Computed values

Hf-site Mn in HfZrO₄ (hafnium zirconate) in Pc, no. 7 (polar orthorhombic phase, Hf and Zr in alternate (001) planes, charge -2, spin 5/2, about C1 symmetry, nucleus: O with 1 Zr at 2.04 Å, 1 Hf at 2.06 Å and 1 Mn at 2.09 Å, 2.09 Å from the atom with the most spin) was studied in DD-PBE0 on HSE06 geometries, where its ¹⁷O hyperfine coupling (A_xx + A_yy + A_zz)/3 equals -6.45 MHz, its axial component of the ¹⁷O hyperfine tensor, (A∥ − A_iso)/2 equals -0.89 MHz, its C_Q(¹⁷O) equals 1.29 MHz and its Voronoi spin population of the atom equals 0.050 electrons.